Simulation summary

HSE12s predicts that the (010) Cu2SiS3 surface (space group Fdd2, orthorhombic) (film 5.5 angstroms in thickness) has an electron affinity χ of 4.97 eV.

r2SCAN gives the (010) Ag2SnSe3 surface (space group Cmc21, orthorhombic) (film 3.7 angstroms in thickness) an electron affinity χ of 4.20 eV.

LDA predicts that the (10-10) Al3As2Sb surface (space group P63mc, hexagonal) (film 3.6 angstroms in thickness) has an electron affinity χ of 3.46 eV.

HSE06 gives the (10-10) MgZnSSe surface (space group P63mc, hexagonal) (film 6.9 angstroms in thickness) an electron affinity χ of 3.32 eV.

PBEsol predicts that the (11-20) CdZn2Se3 surface (space group P3m1, trigonal) (film 6.1 angstroms in thickness) has an electron affinity χ of 3.93 eV.

r2SCAN gives the (11-20) SiSn surface (space group P63mc, hexagonal) (hydrogen-terminated film, 6.3 Å thick) an electron affinity χ of 2.97 eV.

LDA predicts that the (10-10) Sr2MgS3 surface (space group P-3m1, trigonal) (film 7.0 angstroms in thickness) has an electron affinity χ of 2.60 eV.

r2SCAN predicts that the (100) In6PSb5 surface (space group C2, monoclinic) (film 20.4 angstroms in thickness) has an electron affinity χ of 4.21 eV.

PBEsol predicts that the (10-10) K2Mg2Si2O7 surface (space group P-31m, trigonal) (film 8.8 angstroms in thickness) has an electron affinity χ of 0.87 eV.

HISS predicts that the (11-20) surface of BaAlSnH (space group P3m1) (6.9 Å film) has an electron affinity χ of 3.68 eV.

PBEsol gives the (110) surface of SnGe3 (space group I-42d) (8.3 Å film, hydrogen-capped) an electron affinity χ of 3.67 eV.

r2SCAN+rVV10 gives the (010) Rb2MgZn2Se4 surface (space group C2/m, monoclinic) (film 8.0 angstroms in thickness) an electron affinity χ of 2.70 eV.

r2SCAN gives the (010) MgCdZn2Se4 surface (space group Cm, monoclinic) (film 4.1 angstroms in thickness) an electron affinity χ of 3.31 eV.

vdW-DF gives the (11-20) YGaN2 surface (space group P3m1, trigonal) (film 3.5 angstroms in thickness) an electron affinity χ of 1.60 eV.

AM05 gives the (100) CsKPdH4 surface (space group I-4m2, tetragonal) (film 9.1 angstroms in thickness) an electron affinity χ of 1.32 eV.

MS-B86bl gives the (001) SrGeSe3 surface (space group C2/m, monoclinic) (film 4.7 angstroms in thickness) an electron affinity χ of 3.24 eV.